Simulation summary

amorphous SiO₂ surface bearing 4.1 OH per square nanometer, etch step (*O)SiF3 + HF(g) + MeOH(g) → *OH + CH3OH(g) + SiF4(g) (HF breaking the last Si-O back bond, with MeOH as the proton's relay; once the site has reacted with 2 HF), at the Si that starts bonded to F at 1.56, F at 1.57, F at 1.57 and O at 1.60 Å, whose 1.60 Å bond breaks, 1.45 nm² cell / rev-vdW-DF2//r²SCAN+rVV10 (remark: r2SCAN+rVV10 missed its lab check on barriers; a higher saddle may lie on the way; a lower path may exist; one patch of a glass that a learned potential made; one site of one small amorphous model; the saddle covers only a later part of the step; the saddle covers only part of the step; the surface is metastable, as it has a lower form) / reverse barrier (from an intermediate) 0.50 eV